With r2SCAN meta-GGA, we obtain for Al2PAs [P-4m2] (at 1 GPa) a lowest q = 0 optical phonon frequency ν_opt (minus sign if imaginary) of 129.1 1/cm, a directionally averaged lattice thermal conductivity κL at 300 K of 66.98 W m⁻¹ K⁻¹, a phonon thermal conductivity κph in the plane normal to c at 300 K of 71.58 W m⁻¹ K⁻¹, a phonon thermal conductivity along the c-axis at 300 K of 57.81 W m⁻¹ K⁻¹ and a lattice thermal conductivity (κxx + κyy + κzz)/3 at 300 K with one isotope per element of 66.98 W m⁻¹ K⁻¹.
With DFT-LDA, we obtain for Ga2SeS [P3m1] (+1.5% uniaxial strain along [1-100]) an E(ε) − E(0) of 1.439 meV per atom and a longitudinal stress in uniaxial tension (+) or compression (−) of 1.444 GPa.
With HSE06 hybrid DFT, we obtain for ScSn2 intermetallic [Cmcm] a N(E) within ~0.2 eV of EF of 0.385 states/eV per atom.
With PBEsol+SOC, we obtain for Ru3PtNi2 intermetallic [P3m1] a N(E) within ~0.2 eV of EF of 1.296 states/eV per atom, a largest local magnetic moment (spin contribution) of 0.569 μ_B and a largest magnitude of the atomic orbital moment μL of 0.057 μ_B.
Calculations on IrPtCuAl intermetallic [Pmmm] with HSE06 hybrid DFT (remark: without LO-TO splitting) yield a highest-frequency Γ mode without LO–TO splitting of 291 1/cm.
With DFT (PBEsol), we obtain for the zirconium vanadium gold nitride Zr2VAuN [P4/mmm] a length of lattice vector a of 4.471 Å, a lattice constant c of 3.863 Å, a ρ_calc of 9.556 g/cm^3 and an average nearest-neighbor distance of 2.258 Å.
Calculations on Ga3B2P5 [R3m] with PET-OMat-S (machine-learned potential) yield an incompressibility of 99 GPa.
Calculations on GeSiO4 [Cmmm] (biaxially strained by -3% in the (001) plane, cell otherwise fixed) with HSE06 hybrid DFT yield a computed minimum vertical band gap of 6.144 eV.
With MACE-MPA-0 (machine-learned potential), we obtain for Ag2HgSnS2TeSe [P1] an isotropic aggregate VS of 1.360 km/s and a Debye temperature from elastic wave velocities of 149.4 K.
With DFT (PBEsol), we obtain for La3Y3InGa2Ge3 [C2] (-1.5% biaxial strain in the (001) plane) a cell volume per atom of 24.7 A^3/atom.
With r2SCAN meta-GGA, we obtain for Sn2HfSiO8 [Cmmm] a ρ_calc of 7.178 g/cm^3, an average nearest-neighbor distance of 1.912 Å, a length of lattice vector a of 6.522 Å, a unit-cell edge length b of 6.575 Å, a lattice constant c of 6.171 Å and an average nearest-neighbor distance at the 6-coordinate Hf site of 2.071 Å.
With optB88-vdW, we obtain for TiMo3Se2Te6 [P3m1] (-1% uniaxial strain along [1-100]) a computed band gap Eg of 0.00 eV.